1. Mg3CdGe4O8 in Pm: PBE theoretical direct gap Eg,dir 1.401 eV
2. monoclinic ordered Ge₀.₇₅Si₀.₂₅O₂ in #12, -1.6% axial strain in the [100] direction: HSE06 theoretical direct gap Eg,dir 4.373 eV